DFT results

PtIn2SnO6 (R3) / HSE / enthalpy of formation -1.04 eV atom⁻¹
Li2BaSnSTeSe2 (Cm) / HSE / enthalpy of formation -1.26 eV atom⁻¹